Compound	Symmetry	Case	Method	Lowest optical phonon at the zone centre (negative if imaginary) [cm⁻¹]
CaTi2Ir2	#139	pressurized to 7.5 GPa	HSE06	115.2
Ga4BAs5	#119	uniaxial strain ε = +1% along [100]	r2SCAN	65.18
Mo2IrZn	#123	-	PBEsol	93.36
TaTiNb4Si4	P4/m	-	HSE06	102.6
MnP-type nickel monosilicide	-	uniaxial strain ε = +1% along [100]	HSE06	159.1
ordered In0.2Ga0.4Al0.4P	#119	lattice fixed to that of InGa2Al2As5	HSE06	72.52
SrAgIn	#44	under biaxial strain of -1.5% in the (001) plane	r2SCAN	56.12
AgRuGa	#47	-	SOGGA	45.27
In3Al4P4As3	R3m	on the lattice of In3Al4P4Sb3	r2SCAN	32.76
L10 VIr	#123	-	PBEsol	179.8
open-framework silicon (Si24)	#63	under biaxial strain of +0.5% in the (010) plane	r2SCAN	60.28
CsBiF4	P4/mmm	-	LDA	65.52